Calculated properties

r2SCAN meta-GGA run on Ti2ZnB2 (Cmmm) finished: main component Vzz of the EFG tensor at Ti = -1.53 ×10²¹ V/m², Ti-site field-gradient asymmetry parameter = 0.82, Ti quadrupolar coupling constant CQ (absolute value) = 9.12 MHz, highest-frequency Ti NQR line = 1.81 MHz, main component Vzz of the EFG tensor at Zn = 0.37 ×10²¹ V/m², Zn-site field-gradient asymmetry parameter = 0.06
r2SCAN meta-GGA run on monoclinic Y3Pd4In2 (C2/m) finished: main component Vzz of the EFG tensor at In = 16.4 ×10²¹ V/m², In-site field-gradient asymmetry parameter = 0.06, In quadrupolar coupling constant CQ (absolute value) = 307 MHz, highest-frequency In NQR line = 51.1 MHz
r2SCAN meta-GGA run on cubic Y6Pt13Ga4 (Im-3m) finished: main component Vzz of the EFG tensor at Y = 3.53 ×10²¹ V/m², Y-site field-gradient asymmetry parameter = 0.00, main component Vzz of the EFG tensor at Ga = 13.2 ×10²¹ V/m², Ga-site field-gradient asymmetry parameter = 0.00, Ga quadrupolar coupling constant CQ (absolute value) = 54.8 MHz, highest-frequency Ga NQR line = 27.4 MHz
r2SCAN meta-GGA run on rhombohedral HfCu8In3 (R3m) finished: main component Vzz of the EFG tensor at Hf = -6.45 ×10²¹ V/m², Hf-site field-gradient asymmetry parameter = 0.00, Hf quadrupolar coupling constant CQ (absolute value) = 526 MHz, highest-frequency Hf NQR line = 113 MHz